Computed values

Pt2OCl2 (I4_1/amd) | DFT-HSE06 | formation enthalpy -0.5 eV per atom
SrZn11 (I4_1/amd), substitutional Cd on the Zn site (site 1 of 3), 1/22 substitution | r2SCAN+SOC | average DOS within approximately ±0.4 eV of the Fermi level 0.184 states/eV per atom
Ag3GaBi3S8 (R-3m) | DFT-PBEsol | average DOS within approximately ±0.4 eV of the Fermi level 0.269 states/eV per atom
D024 TiPt3 (P63/mmc) | DFT-HSE06 | calculated Eg 0.0 eV
Zr4IrPt(101) surface (P4/mcc), 4.2 Å thick film | DFT-HSE06 | average DOS within approximately ±0.2 eV of the Fermi level 0.893 states/eV per atom
Pd3Au3Ag(10-10) surface (P6_3/m), 12.9 Å thick film | DFT-PBEsol | average DOS within approximately ±0.2 eV of the Fermi level 0.723 states/eV per atom
MgMn2Cl6 (C2/m) | PBEsol+DMFT (remark: not the ground state) | largest paramagnetic-state d-shell local moment at long times 4.868 μ_B | maximum instantaneous local moment of a d shell 4.881 μ_B
Ba3Cu3Si2 (R-3m), neutral vacant Si site, supercell of 32 atoms | DFT-r2SCAN | average DOS within approximately ±0.4 eV of the Fermi level 0.488 states/eV per atom
Ca3TaN3 (Cmcm) | HISS | calculated direct band gap 1.290 eV
NiSn6Bi(110) surface (C2/m), 10.3 Å thick film | DFT (LDA) | calculated Eg 0.0 eV
cubic scandium nitride, substitutional La on the Sc site, 1/16 substitution | DFT-HSE06 | calculated max. energy gap near EF 0.913 eV | calculated energy gap between occupied and unoccupied states 0.913 eV [measured: undoped ScN (Fm-3m): band gap 0.9 eV]
Lu4Pd3PtSi4 (C2) | BEEF-vdW (remark: doubtful: it includes the strain energy of another functional's geometry) | formation enthalpy -0.8 eV per atom
BeGePAs (I2_12_12_1) | DFT-HSE06 | calculated max. energy gap near EF 1.395 eV | calculated energy gap between occupied and unoccupied states 1.395 eV
Pt3ZrTeSe7 (P3m1) | GFN1-xTB (tight binding) | average DOS within approximately ±0.4 eV of the Fermi level 0.538 states/eV per atom
Ni6ZnSn (P-6m2), neutral antisite Zn on the Ni sublattice (site 1 of 2), supercell of 24 atoms | DFT-PBEsol | average DOS within approximately ±0.4 eV of the Fermi level 1.105 states/eV per atom | largest atomic spin magnetic moment 0.000 μ_B
Ag4MoWO8 (F-43m) | MS2 (remark: doubtful: it includes the strain energy of another functional's geometry) | E_mix (ref. Ag2MoO4 and Ag2WO4, both Fd-3m) -0.179 meV atom⁻¹
ZrS2 (Fd-3m) | DFT (LDA) (remark: doubtful: it includes the strain energy of another functional's geometry) | formation enthalpy -1.7 eV per atom [measured: ZrS2 (P-3m1): formation enthalpy -135.3 kcal/mol (298 K)]
BaPbCl4 (P4/mmm), neutral antisite Ba on the Pb sublattice, 24-atom cell, μi = μi(pure element) | DFT (LDA) (remark: doubtful: it includes the strain energy of another functional's geometry) | defect formation energy -4.7 eV
LaNiCu11 (P-1), neutral antisite Ni on the Cu sublattice (next to 8 Cu and 2 Ni), supercell of 26 atoms | DFT (LDA) | average DOS within approximately ±0.4 eV of the Fermi level 0.426 states/eV per atom
TaSn2 (I4/mcm) | DFT-PBEsol | average DOS within approximately ±0.4 eV of the Fermi level 0.578 states/eV per atom
Pt4Ni3Sn (I4/mmm) | DFT-HSE06 (remark: doubtful: the run may have ended in a false, metastable or unconverged electronic or spin state) | magnetic moment per atom 0.5 μB/atom
Ga4NPAs2 (P-4m2), neutral antisite N on the P sublattice, supercell of 32 atoms | DFT-HSE06 | calculated max. energy gap near EF 0.209 eV | calculated energy gap between occupied and unoccupied states 0.209 eV
Ti3Si5C8 (R3m) | DFT-PBEsol | formation enthalpy -0.2 eV per atom
Zr5Te4(001) surface (I4/m), 5.7 Å thick film | r2SCAN+SOC | average DOS within approximately ±0.2 eV of the Fermi level 0.854 states/eV per atom